First-principles data

rev-vdW-DF2 run on amorphous SiO₂ with 4.1 OH/nm², band of the rock of CH3 bonded to N (mixed with the rock of CH3 bonded to C; the higher in wavenumber of 2 such; 2 modes per cell) at the reacting site before the step (O)2Hf(NEtMe)2* + H2O → (O)2Hf(NEtMe)(OH)* + HNEtMe (earlier: Hf(NEtMe)4 binds at O-H and loses NEtMe as HNEtMe, then the grafted group loses NEtMe as HNEtMe to another O-H), lateral cell size 1.5 nm² (remark: not checked against measurements; one small patch, and a learned potential made the glass) finished: IR band intensity per simulation cell (electric field along the surface normal) = 29 km/mol